First-principles data

At the r2SCAN+rVV10 level, a single Al adatom on Cu(100) under 3% of biaxial tension shows a d_min(adatom–Cu) at the saddle point of the lowest-energy hopping path of 2.34 Å, a Δz from the clean surface's topmost atom, at the saddle point of the hop with the lowest activation energy of 1.87 Å, a Bader charge at the saddle point of the lowest-barrier hop of 0.78 e and an absolute value of the Hirshfeld-projected spin moment on the adatom, easiest-hop TS of 0.00 μ_B.